Calculated properties

rhombohedral ordered WTe₁.₅Se₀.₅ (R3m, #160), compare: mixture
functional: PBEsol against the same mixture
energy in PBEsol above the mixture of its competing phases: 27 meV per atom